When a surface W atom (bonded to 10 W, and to C of the adsorbate; level with the adsorbate-free surface's top heavy atom; one of 2 alike) beside reacted AlMe3 (split into CH3Al (on W) and 2 × CH3 (on W)) on bare W(110) (coverage 0.88 per nm²) is calculated with r²SCAN+rVV10 (remark: other products may be lower), the smallest bonded W–W distance is 2.69 Å, the upper end of the W–W bond-length range is 3.18 Å and the W–C bond length to the adsorbate is 2.27 Å.